bulk 2H-molybdenum disulphide (space group P6₃/mmc), Gaᵢ diffusion, 1+ charge state
functional: DFT-HSE06
remark: r2SCAN's barrier changed by -0.12 eV from the smaller supercell to the larger, so it may not be converged in the cell's size
migration energy in the (0 0 1) plane: 1.34 eV

Ba2CaIrO6 (space group Fm-3m), (100) surface, ending in O over 2 Ba, from the bulk band edges
functional: DFT-r2SCAN
ionization energy: 3.96 eV

alpha-B2O3 (space group P3121), (01-11) surface, ending in BO2 over O
functional: DFT-r2SCAN
occupied surface-state level above the bulk VBM: 0.19 eV
directionally averaged tensile surface stress: -0.6 N/m

Mg2V3O8 (space group C2/m)
functional: r2SCAN+U
net magnetic moment μ: 0.00 μB/atom

orthorhombic barium germanate, F at the O position (F_O), 4a (0.24, 0.1, 0.59)
functional: r2SCAN with HSE06 band edges
(+1/−1) level relative to the valence band maximum: 3.66 eV
(+1/−1) level's depth below the conduction band minimum: 1.82 eV

LaIr₂SnP (space group P4/nmm), (101) face, terminated by La over IrP
functional: DFT-r2SCAN
surface energy γ: 1.42 J m⁻²

spinel ZnSc₂S₄, vanadium at the Zn position
functional: r2SCAN with HSE06 band edges
remark: further charges may be stable
no. of unpaired electrons for defect charge +3: 0.00
no. of unpaired electrons for defect charge +2: 1
no. of unpaired electrons for defect charge +1: 2
no. of unpaired electrons for defect charge 0: 3

In₂MoO₆ (space group P4₂/mnm), F at the O position (F_O), 4f site at (0.28, 0.28, 0)
functional: DFT-HSE06
remark: further charges may be stable
(+1/0) level relative to the valence band maximum: 2.30 eV
(+1/0) level's depth below the conduction band minimum: 0.02 eV

NiTi₂S₄ (space group C2/m), (401̄) face, terminated by S over Ti
functional: DFT-r2SCAN
directionally averaged tensile surface stress: 1.5 N/m

HfO2 (space group Pca21), Ti on Hf's site next to Zr on Hf's site
functional: DFT-HSE06
remark: the host may rearrange around Ti_Hf(+2)
Eb for Fermi level at the host's own trapped hole's level (energy released on pairing): 0.00 eV

Si3N4 (space group P63/m), Zn migration by the interstitial mechanism, β-phase, charge +2
functional: DFT-HSE06
remark: The lowest form's or the saddle's largest moves, in the smaller cell and then in HSE06, add up to over 0.8 Å, so HSE06's value is less sure
Em along [0 0 1]: 0.04 eV

CrWF6 (space group R-3), (10-14) surface, ending in F over F and CrWF2
functional: r2SCAN+U
occupied surface-state level above the bulk VBM: 0.54 eV
bulk CBM minus lowest unoccupied surface-state energy: 0.13 eV
directionally averaged tensile surface stress: -0.3 N/m

stillwellite-type barium borophosphate, (101̄0) face, terminated by half a layer of O over half a layer of O and BaP, from the bulk band edges
functional: DFT-HSE06
EA: 0.49 eV

hafnium orthosilicate (HfSiO₄) (space group I4₁/amd), Al–N complex (Al_Si–N_O)
functional: DFT-HSE06
remark: Al_Si–N_O(+4) has rearranged away from the named sites; N_O(+5) may not be converged; the host may rearrange around N_O(+5)
Eb for Al_Si⁻¹ + N_O⁺⁵ -> (Al_Si-N_O)⁺⁴ (energy released on pairing): 4.43 eV

D022 VPt₃ (space group I4/mmm), (101) face, terminated by half a layer of V over Pt
functional: DFT-r2SCAN
work function φ: 4.19 eV

BaAu₂SiSe₄ (space group I222), (010) face, terminated by 2 Se over BaAu₂Si, from the bulk band edges
functional: r2SCAN+rVV10
ionization energy: 5.12 eV